Computed values

Calculations on Ta at the (21-31) twin boundary in hcp Ru (one solute atom per 0.93 nm²) with RPBE (remark: only its sign in r2SCAN was checked against measurements) yield a Rice-Wang change in work of separation per solute atom, solute left in its as-cleaved position (negative if embrittling) of 0.23 eV.
Calculations on N at the bcc Mo Σ9 (221)[1-10] symmetric tilt GB (solute concentration at the boundary of 1 atom/0.89 nm²) with r2SCAN (remark: only its sign was checked against measurements) yield a solute-induced change in the work of separation per solute atom in the Rice-Wang model, lowest-energy site on either fracture surface (negative = embrittling) of -0.02 eV and a change in work of separation per area, solute in the most favourable surface site on either side of the fracture of 0.00 J/m2.
Calculations on Pd impurity at the fcc-Cu Σ13(320)[001] STGB (solute concentration at the boundary of 1 atom/0.69 nm²) with r2SCAN (remark: only its sign was checked against measurements) yield a solute-induced change in the work of separation per solute atom in the Rice-Wang model, lowest-energy site on either fracture surface (negative = embrittling) of 0.25 eV and a change in work of separation per area, solute in the most favourable surface site on either side of the fracture of 0.06 J/m2.
Calculations on Si at the Ru/TiN coincidence phase boundary, (0001) plane of Ru against the Ti-terminated (111) plane of TiN (one solute atom per 1.01 nm², with TiN strained 0.3% and 0.3% to fit a 16:13 surface-cell match at 13.9° rotation) with RPBE (remark: the same calculation in r2SCAN missed its lab check; an idealized interface, with no sites tried inside the TiN; the conductor would break within itself first) yield a Δ(2γ_int) per solute atom in the Rice-Wang model, solute on the TiN fracture surface (negative = embrittling) of 0.57 eV.
With RPBE, we obtain for Zn impurity at the Sigma 11 (113) symmetric tilt boundary about [1-10] in fcc Rh (solute concentration at the boundary of 1 atom/0.84 nm²) (remark: only its sign in r2SCAN was checked against measurements) a Rice-Wang change in work of separation per solute atom, solute left in its as-cleaved position (negative if embrittling) of -0.54 eV.